Simulation summary

* two-layer pseudowollastonite (calcium metasilicate) (space group C2/c), uniaxial strain ∥ [001]: -1.2%: HSE06 hybrid DFT theoretical electronic band gap 6.58 eV
* H$_4$GeNCl$_3$ (space group R3), pressure: 2 GPa: GW (G₀W₀@HSE06) theoretical electronic band gap 2.59 eV